DFT results

Q: What does r2SCAN+rVV10 give for CH3O3PPb (space group R-3)?
A: The distance between the nearest hydrogen and carbon atoms is 1.09 angstrom, the distance between the nearest phosphorus and oxygen atoms is 1.53 angstrom and the distance between the nearest lead and oxygen atoms is 2.26 angstrom.

Q: What does HSE06 give for Li<sub>3</sub>NiCoMnO<sub>6</sub> (space group C2)?
A: The calculated minimum direct band gap is 3.42 eV.

Q: What does r²SCAN give for Ca2Rh4InGe3 (space group P-4m2)?
A: The formation enthalpy is -0.74 eV atom⁻¹.

Task: estimate the r²SCAN result for NiRhSi (space group Pnma).
Answer: absorptive part of the interband relative permittivity at 3 eV 15 and absorptive part of the interband relative permittivity at 5 eV 7.9

Q: What does r²SCAN give for CaLaPd (space group P2<sub>1</sub>/c)?
A: The width of the hyperbolic region is 0.00 eV and the ⟨ε<sub>2</sub>^inter⟩ (800–2500 nm) is 31.

Task: estimate the r²SCAN result for Ti<sub>6</sub>PtGa (space group Pm-3).
Answer: 4p-projected electron count per Ga site in the occupied bands 2.8 and occupied Ga 4p band center relative to the Fermi level -2.42 eV

Q: What does r2SCAN+rVV10 give for CsNa<sub>2</sub>SbBr<sub>6</sub> (space group R3)?
A: The hole eff. mass (ab plane) is 9.0 mₑ and the m<sub>h</sub>* along c is 13 mₑ.

Q: What does r²SCAN give for LaRhC2 (space group Amm2)?
A: The color coordinate L* is 73, the a* is -1, the b* (CIELAB color) is 6 and the C*<sub>ab</sub> is 6.

Task: estimate the r²SCAN result for ZrWAl (space group Imma).
Answer: formation enthalpy -0.29 eV atom⁻¹

Q: What does r2SCAN + spin-orbit coupling give for Rb<sub>4</sub>Hf<sub>5</sub>O<sub>12</sub> (space group P-3m1)?
A: The valence-band spin splitting is 0.00 meV, the VB spin-splitting coefficient α is 0.00 eV Å, the conduction-band spin splitting Δ<sub>c</sub> is 0.00 meV and the CB spin-splitting coefficient α is 0.00 eV Å.

Task: estimate the r²SCAN result for Y<sub>3</sub>MgIn<sub>2</sub> (space group P4/mmm).
Answer: elastic constant C<sub>11</sub> 72.9 GPa, elastic constant C<sub>12</sub> 46.7 GPa, elastic constant C<sub>13</sub> 48.9 GPa, elastic constant C<sub>33</sub> 74.3 GPa, elastic constant C<sub>44</sub> 52.9 GPa and elastic constant C<sub>66</sub> 54.2 GPa

Task: estimate the r²SCAN result for Y<sub>6</sub>PdZn<sub>5</sub> (space group Immm).
Answer: absorptive part of the interband relative permittivity at 3 eV 11 and absorptive part of the interband relative permittivity at 5 eV 5.9

Q: What does r²SCAN give for Mg<sub>8</sub>InGa<sub>2</sub> (space group P-1)?
A: The In 5s partial density of states at the Fermi level per eV per In atom is 0.090, the In 5p partial density of states at the Fermi level per eV per In atom is 0.41, the Ga 4s partial density of states at the Fermi level per eV per Ga atom is 0.075 and the Ga 4p partial density of states at the Fermi level per eV per Ga atom is 0.45.

Q: What does r2SCAN+U give for Bi<sub>2</sub>CoTiO<sub>6</sub> (space group P2<sub>1</sub>/c)?
A: The energy offset ΔE to the next same-spin valence band is 0.10 eV.

Task: estimate the r²SCAN result for SrSnB2S6 (space group R-3).
Answer: electron density-of-states effective mass 1.1 mₑ, effective DOS N<sub>c</sub> (T = 300 K) 3e+19 cm^-3, energy difference between the first and second conduction bands 1.56 eV, m<sub>h</sub> 1.1 mₑ, hole density-of-states effective mass 2.1 mₑ and effective DOS N<sub>v</sub> (T = 300 K) 7.7e+19 cm^-3

Q: What does r²SCAN give for LaPd<sub>4</sub>Te<sub>2</sub> (space group P4<sub>2</sub>/mnm)?
A: The ε<sub>1</sub> at 633 nm is 1.8 and the dielectric loss factor ε″ at 633 nm wavelength is 17.

Q: What does r²SCAN give for Hf<sub>2</sub>NiAl<sub>8</sub> (space group P4/mmm)?
A: The formation enthalpy is -0.44 eV atom⁻¹.

Task: estimate the r²SCAN result for MgTiIn<sub>2</sub> (space group P4/mmm).
Answer: worst-axis ρ<sub>0λ</sub> 24.0 ×10⁻¹⁶ Ω m²

Task: estimate the r²SCAN result for HfZrCu (space group Cmcm).
Answer: reflectivity (450 nm) 62 %, reflectivity (550 nm) 53 %, reflectivity (633 nm) 54 % and reflectivity (650 nm) 55 %

Task: estimate the r²SCAN result for MoNi<sub>8</sub> (space group I4/mmm).
Answer: shear elastic modulus 97.8 GPa, Young's modulus 258 GPa, negative ratio of transverse to axial strain 0.32, crystal density 9.55 g/cm^3, bulk modulus −V(∂P/∂V) 234 GPa and universal anisotropy 1.1

Task: estimate the r2SCAN+rVV10 result for Na<sub>3</sub>GdI<sub>3</sub>Br<sub>3</sub> (space group R3).
Answer: energy above the convex hull 34 meV/atom, cohesive energy of the solid 3.35 eV atom⁻¹, crystal density 4.15 g/cm^3 and formation energy per atom including spin-orbit coupling -1.687 eV atom⁻¹

Task: estimate the r²SCAN result for Mg<sub>2</sub>RhZn (space group Pm).
Answer: λ at the reflectance dip 450 nm and minimum reflectance of the dip 46 %

Q: What does r²SCAN give for ScTi<sub>2</sub>Ni<sub>3</sub> (space group P4/mmm)?
A: The logarithmic derivative of the magnetic moment with respect to volume is 1.48 and the bulk modulus −V(∂P/∂V) is 145 GPa.

Task: estimate the r2SCAN+rVV10 result for C<sub>10</sub>H<sub>14</sub>AgNO<sub>6</sub>S (space group P2<sub>1</sub>).
Answer: 4d-projected electron count per Ag site in the occupied bands 9.9, DOS-weighted average of E − E<sub>VBM</sub> over occupied Ag 4d states -2.34 eV, 2p-projected electron count per C site in the occupied bands 2.8, DOS-weighted average of E − E<sub>VBM</sub> over occupied C 2p states -5.36 eV, 2p-projected electron count per O site in the occupied bands 4.9 and DOS-weighted average of E − E<sub>VBM</sub> over occupied O 2p states -4.73 eV

Task: estimate the r2SCAN+rVV10 result for La<sub>8</sub>As<sub>3</sub>NSe<sub>4</sub> (space group R-3m).
Answer: mean La Bader volume 23.0 Å³, mean As Bader volume 33.3 Å³, mean N Bader volume 20.8 Å³ and mean Se Bader volume 33.5 Å³

Q: What does r2SCAN+rVV10 give for GeAs (space group R3m)?
A: The electronic density of states at the Fermi level N(E<sub>F</sub>) is 0.023 per eV per atom.

Task: estimate the r²SCAN result for Ca<sub>4</sub>Ni<sub>2</sub>CuC<sub>5</sub> (space group C2/m).
Answer: mean Ca Bader volume 13.9 Å³, mean Ni Bader volume 19.7 Å³, mean Cu Bader volume 17.9 Å³ and mean C Bader volume 15.3 Å³

Task: estimate the r²SCAN result for V<sub>3</sub>Cr<sub>2</sub>Ru (space group P4/mmm).
Answer: electronic density of states at the Fermi level N(E<sub>F</sub>) 0.44 per eV per atom

Task: estimate the r²SCAN result for Ba<sub>2</sub>Cu<sub>15</sub>Zn<sub>2</sub> (space group R-3m).
Answer: magnitude of the Zn quadrupole coupling constant 7.01 MHz and max. NQR freq. (Zn) 2.10 MHz

Task: estimate the HSE06 result for Cs<sub>2</sub>OsO<sub>3</sub> (space group P6<sub>3</sub>/mmc).
Answer: largest unsigned sphere-projected magnetic moment among osmium sites 0.72 μ_B and largest unsigned sphere-projected magnetic moment among oxygen sites 0.18 μ_B

Q: What does r²SCAN give for Sn<sub>3</sub>AsP<sub>2</sub> (space group I4/mmm)?
A: The ε<sub>1</sub> at 633 nm is 7.4 and the dielectric loss factor ε″ at 633 nm wavelength is 47.

Task: estimate the r²SCAN result for SrCa<sub>2</sub>Ag<sub>2</sub> (space group I4/mmm).
Answer: visible light transmittance of a 10 nm film 53 %, width of the hyperbolic region 0.00 eV and ⟨ε<sub>2</sub>^inter⟩ (800–2500 nm) 33